Computed values

At the r2SCAN meta-GGA level, an extra Sn atom in amorphous sp²-bonded BN (charge 0, mean over cells' lowest sites) (remark: this method missed its lab check; the glass is a bond-switching model; the guest binds to a flaw of the glass in some cells; an electronic state is unsure) shows a distance from Sn to its nearest atom of 2.17 Å.
At the r2SCAN meta-GGA level, Sn substituting for Ga at a mixed (a+c) threading dislocation in GaN (space group P6₃mc, hexagonal) (Burgers vector 1/3⟨11-23⟩, line along [0001], glide plane (1-100), lowest core structure found, one defect per 10.4 Å of line) shows a distance from Sn to its nearest atom (at the core, charge +1) of 2.06 Å, a Löwdin charge of Sn (at the core, charge +1) of 1.48 e, a distance of its best site from the core's centre (charge +1) of 2.2 Å and an excess Voronoi volume of its best site in the clean core (charge +1) of -5.2 %.
According to DFT (PBEsol), Sn_Mo at the 71° mixed 1/2⟨111⟩ dislocation in Mo (space group Im-3m, cubic) (Burgers vector 1/2⟨111⟩, line along ⟨111⟩, glide plane (110), one defect per 8.1 Å of line) has a distance from Sn to its nearest atom (at the core) of 2.75 Å, a Löwdin charge of Sn (at the core) of -0.38 e, a distance of its best site from the core's centre of 2.3 Å and an excess Voronoi volume of its best site in the clean core of 12.4 %.
According to DFT (PBEsol), Sn_W at the 1/2⟨111⟩ screw dislocation in W (space group Im-3m, cubic) (Burgers vector 1/2⟨111⟩, line along ⟨111⟩, one defect per 8.2 Å of line) has a distance from Sn to its nearest atom (at the core) of 2.72 Å, a Löwdin charge of Sn (at the core) of -0.31 e, a distance of its best site from the core's centre of 1.5 Å and an excess Voronoi volume of its best site in the clean core of 3.4 %.